First-principles data

tetragonal TaCo<sub>4</sub>Ga<sub>3</sub> (I4/mmm), (100) facet, 6.1 Å film | HSE06 hybrid DFT | magnetization M 0.6 μB/atom
triclinic Lu<sub>4</sub>Sc<sub>2</sub>IrO<sub>12</sub> (P1) | optB88-vdW | magnetization M 0.2 μB/atom
trigonal IrRhCoCu (P3m1), (11-20) facet, 6.6 Å film | HSE06 hybrid DFT | magnetization M 0.9 μB/atom
monoclinic Co<sub>3</sub>Pt<sub>4</sub>Ni<sub>2</sub> (C2/m), (100) facet, 7.8 Å film | r2SCAN meta-GGA | magnetization M 1.1 μB/atom
tetragonal Fe<sub>5</sub>Co<sub>3</sub> (I4/mmm), (100) facet, 9.9 Å film | HISS (remark: doubtful: the cells may be in different spin or electronic states, so their differences needn't come from the stated change) | magnetization M 2.6 μB/atom
TiTaFeCo (F-43m) | DFT (PBEsol) | magnetization M 0.4 μB/atom
monoclinic MnPtSe<sub>4</sub> (C2/m), 2D sheet, 2 layers | rVV10 (remark: not the ground state) | magnetization M 0.5 μB/atom
Ru4Co5 (I4/mmm) | DFT (PBEsol) | magnetization M 0.1 μB/atom
monoclinic Ta<sub>2</sub>VO<sub>6</sub> (C2/m) | PBEsol+SOC | magnetization M 0.3 μB/atom
trigonal Rb<sub>2</sub>MgCrH<sub>6</sub> (P-3m1) | DFT (PBEsol) | magnetization M 0.2 μB/atom
hexagonal Co<sub>3</sub>PtNi<sub>3</sub> (P6<sub>3</sub>/m), (0001) facet, 8.2 Å film | DFT (PBEsol) | magnetization M 1.1 μB/atom
Cr2Co3Ni3S8 (F222) | r2SCAN meta-GGA (remark: doubtful) | magnetization M 0.4 μB/atom
rhombohedral TaNb<sub>2</sub>Co<sub>9</sub> (R-3m), (0001) facet, 6.2 Å film | DFT (PBEsol) | magnetization M 0.6 μB/atom
orthorhombic Mn<sub>2</sub>Fe<sub>2</sub>Ni<sub>2</sub>Pd (Imm2) | DFT (PBEsol) (remark: doubtful) | magnetization M 0.1 μB/atom
monoclinic LiFeAl<sub>2</sub>O<sub>6</sub> (C2/m) | r2SCAN meta-GGA (remark: not the ground state) | magnetization M 0.3 μB/atom
monoclinic Sc<sub>3</sub>CoRh<sub>2</sub>Pt<sub>6</sub> (C2/m) | r2SCAN+SOC | magnetization M 0.2 μB/atom